Simulation summary

With DFT-r2SCAN, we obtain for a neutral nitrogen-site vacancy (V_N) in Mn2ThU7N16 (Amm2, #38) (nitrogen-rich environment) a defect formation energy of 0.54 eV.
Calculations on Ni(IO3)2 (P3, #143) with DFT-r2SCAN yield a magnetization M of 0.00 Bohr magnetons per atom.
With DFT-r2SCAN, we obtain for the (101) surface of SrGeN2 (I-42d, #122) a surface energy per unit area of 1.36 J m⁻².
Calculations on Li3BiO4 (P2/c, #13) with r2SCAN+rVV10 yield a calculated electronic band gap of 2.15 eV.
With PBEsol, at 300 K with vibrations, we obtain for Ti10SiSb5 (I422) a vibrationally corrected PBEsol equilibrium volume at 300 K of 17.64 Å3/atom.
Calculations on SrZrB2S6 (R-3) with DFT-r2SCAN yield a compression modulus of 55 GPa.
Calculations on a helium interstitial (He_i) in ZrO2 (R-3, #148) with DFT-r2SCAN yield a He binding energy (one added atom) of -0.42 eV, a relaxation volume of one He interstitial of 4.0 Å³ and a change in total cell magnetisation on addition of one helium atom of 0.00 μ_B.
Calculations on MgCO3 (Cmcm, #63) with r2SCAN+rVV10 yield an E_f of -2.22 eV per atom. As measured, MgCO3 (R-3c) has a formation enthalpy of -1112.9 kJ/mol (298 K).